Simulation summary

- Mg2Zn [P6_3/mmc, No. 194]: r2SCAN volume 19 Å³/atom
- ZnBe2Te3 [Cc, No. 9], Sb on the Te site (Sb_{Te}): the study of a defect (r2SCAN+rVV10, against HSE06's band edges, with one trapped carrier's self-interaction removed) defect's formation energy in mid-gap, under the growth that favours it 0.14 eV
- Bi3GeVMoO12 [Fdd2, No. 43], (001) surface: r2SCAN surface energy 0.4 J/m2
- LiTlBa2Mg4Cr2O8(PO4)4 [R3, No. 146]: G0W0@r2SCAN computed band gap by G0W0 5.17 eV
- CsLaTh2O6 [P-3m1], (0001) surface: r2SCAN semilocal ionisation energy 1.73 eV, semilocal electron affinity -1.47 eV
- Zr6Al4N3 [Cmcm, No. 63]: r2SCAN computed band gap 0.0 eV
- Ba3UO6 [R-3]: r2SCAN+rVV10 shear modulus 22 GPa, Young's modulus 60 GPa
- NbRuSi2 [Pnma, No. 62]: r2SCAN formation energy -0.7 eV/atom
- LaAsS [Pnma, No. 62]: r2SCAN+rVV10 volume 24 Å³/atom
- W8TcSi [P4/nmm, No. 129]: r2SCAN bulk modulus 308 GPa
- Mg3In28CrN32 [P1, No. 1]: r2SCAN bulk modulus 135 GPa
- TeO2 [P2_12_12_1, No. 19]: r2SCAN+rVV10 computed band gap 3.5 eV; vs lab value: TeO2 (α, P41212): optical gap = 3.75 eV
- Sn(SO4)(SeO4) [P-3, No. 147]: G0W0 with spin-orbit coupling computed band gap 5.7 eV
- LaYAl4 [F-43m, No. 216]: r2SCAN bulk modulus 75 GPa
- MnCu3P2 [R-3m], (01-15) surface: r2SCAN work function 4.9 eV
- Mg3WN4 [I-43m, No. 217]: r2SCAN volume 10 Å³/atom